| compound | symmetry | system | theory | calculated band gap E<sub>g</sub> [eV] |
|---|---|---|---|---|
| CaAgMgSi2 | I-4m2 | - | hybrid DFT (HSE06) | 0.0 |
| AgGaCl<sub>3</sub>Br | P1 | under uniaxial strain of -1% in the [100] direction | hybrid DFT (HSE06) | 4.7 |
| In<sub>3</sub>Al<sub>2</sub>N<sub>3</sub>P<sub>2</sub> | R3m | - | hybrid DFT (HSE06) | 0.0 |
| Ca<sub>2</sub>Rh<sub>3</sub>Ni | R-3m | under uniaxial strain of +1% in the [1-100] direction | hybrid DFT (HSE06) | 0.0 |
| ordered Cd<sub>0.75</sub>Zn<sub>0.25</sub>S<sub>0.25</sub>Te<sub>0.75</sub> | R3m | (11-20) biaxial strain, ε = -3% | hybrid DFT (HSE06) | 1.1 |
| Ag<sub>2</sub>ZnSiSSe<sub>3</sub> | Cm | (100) biaxial strain, ε = -1.6% | DD-r2SCANH | 1.9 |
| tetragonal PbTiO<sub>3</sub> | - | shear strain of +1.5% between the [001] and [100] directions | hybrid DFT (HSE06) | 3.1 |
| Sc<sub>2</sub>Se<sub>2</sub>Te | Immm | (100) biaxial strain, ε = +1% | HSE12 | 1.7 |
| PbS2 | Pnnm | - | hybrid DFT (HSE06) | 1.2 |
| ordered LiCd<sub>0.5</sub>Zn<sub>0.5</sub>Sb | R3m | - | hybrid DFT (HSE06) | 1.1 |
| ZrVSn | P4/nmm | - | HISS+SOC | 0.0 |
| Pb<sub>3</sub>HgSnS<sub>5</sub> | R3m | - | SCAN | 0.5 |
| CdAuSn | F-43m | lattice parameters set to AgAuSn values | hybrid DFT (HSE06) | 0.0 |
| Cs3TaS2Se2 | Fmm2 | +2% biaxial strain in the (001) plane | DFT (PBEsol) | 2.5 |
| ordered Cs<sub>0.5</sub>Rb<sub>0.5</sub>NaTiO<sub>3</sub> | Amm2 | - | PBE0-1/3+SOC | 6.9 |
| ordered Ca<sub>2</sub>NBr<sub>0.5</sub>I<sub>0.5</sub> | R-3m | - | hybrid DFT (HSE06) | 3.4 |